Simulation summary

[a calculation of effective masses (r²SCAN on HSE06's structure, without spin-orbit coupling)] strontium orthoplumbate (Sr2PbO4) (Pbam, orthorhombic): energy separation to the next band at the valence band maximum = 0.11 eV
[a calculation of effective masses (r²SCAN on HSE06's structure, without spin-orbit coupling)] BaPt2S3 (P41212): energy separation to the next band at the valence band maximum = 0.14 eV
[a calculation of effective masses (r²SCAN on HSE06's structure, without spin-orbit coupling)] CuMg2GaS4 (I-42m, tetragonal): energy separation to the next band at the valence band maximum = 0.09 eV
[a calculation of effective masses (r²SCAN on HSE06's structure, without spin-orbit coupling)] Mg2SnGeN4 (Pc, monoclinic): energy separation to the next band at the valence band maximum = 0.11 eV
[a calculation of effective masses (r²SCAN on HSE06's structure, without spin-orbit coupling)] BaSr3O4 (Pm-3m, cubic): energy separation to the next band at the valence band maximum = 0.00 eV
[a calculation of effective masses (r²SCAN on HSE06's structure, without spin-orbit coupling)] beta-mercury tetraborate: energy separation to the next band at the valence band maximum = 0.00 eV
[a calculation of effective masses (r²SCAN on HSE06's structure, without spin-orbit coupling)] calcium plumbate (Ca2PbO4) (Pbam, orthorhombic): energy separation to the next band at the valence band maximum = 0.34 eV
[DFT (r2SCAN)] Tl2ZrO3 (P21/m, monoclinic): energy separation to the next band at the valence band maximum = 0.81 eV
[a calculation of effective masses (r²SCAN on HSE06's structure, without spin-orbit coupling)] β-NaFeO2-type cadmium germanium nitride: energy separation to the next band at the valence band maximum = 0.00 eV
[a calculation of effective masses (r²SCAN on HSE06's structure, without spin-orbit coupling)] InNbO3 (C2/m): energy separation to the next band at the valence band maximum = 0.54 eV
[a calculation of effective masses (r²SCAN on HSE06's structure, without spin-orbit coupling)] Mg2GaSbN4 (Pmn21, orthorhombic): energy separation to the next band at the valence band maximum = 0.03 eV
[a calculation of effective masses (r²SCAN on HSE06's structure, without spin-orbit coupling)] Li13P4N10Br3 (Fm-3m, cubic): energy separation to the next band at the valence band maximum = 0.41 eV
[r²SCAN+U+rVV10] Ba16HgMn7I48 (P-1, triclinic): energy separation to the next band at the valence band maximum = 0.09 eV, minimum splitting between the top two valence bands near the VBM = 0.00 eV, depth of the highest opposite-spin valence state below the valence band maximum = 0.01 eV